Calculated properties

low quartz (SiO₂), complex of interstitial F and a substitutional F impurity at the O site (Fᵢ–F(O)), charge 0, atom: F with 1 Si at 1.59 Å, part of the defect, the higher in binding energy of 2 such / DFT-r2SCAN / Bader charge of F (ground state) -0.85 e
amorphous HfO₂ with 6.7 OH groups/nm², F atom (bonded to W, and to Hf of the surface) of intact adsorbed WF6, areal coverage of 0.84 per square nanometer / r2SCAN on r2SCAN+rVV10 geometries (remark: one small patch, and a learned potential made the glass; partly dissociated, with a bond stretched by over 18%; a bond of the surface opens) / Bader charge of F (ground state) -0.73 e / Bader charge of F (with the core hole, counting its charge) -0.02 e / adsorbate's gain of Bader electrons with the core hole (which overstates the charge transfer) 0.16